Simulation summary

In3Pd4La (R-3m) by DFT (r2SCAN) → 5s orbital population per In atom (occupied states) 1.1, DOS-weighted average of E − EF over occupied In 5s states -6.10 eV, 5p orbital population per In atom (occupied states) 2.0, DOS-weighted average of E − EF over occupied In 5p states -3.26 eV
C16H12BrNO3 (P21) by r²SCAN+rVV10 → 2p orbital population per C atom (occupied states) 2.7, centre of gravity of the occupied C 2p states with respect to the top of the valence band -4.56 eV, 1s orbital population per H atom (occupied states) 0.7, centre of gravity of the occupied H 1s states with respect to the top of the valence band -5.52 eV, 2p orbital population per O atom (occupied states) 4.5, centre of gravity of the occupied O 2p states with respect to the top of the valence band -3.59 eV
Zr3Mg3N (Fd-3m) by DFT (r2SCAN) → 4d orbital population per Zr atom (occupied states) 3.1, DOS-weighted average of E − EF over occupied Zr 4d states -1.59 eV, 2p orbital population per N atom (occupied states) 4.1, DOS-weighted average of E − EF over occupied N 2p states -4.32 eV
AuRh2La4 (I-42d) by DFT (r2SCAN) → 5d orbital population per Au atom (occupied states) 9.5, DOS-weighted average of E − EF over occupied Au 5d states -5.29 eV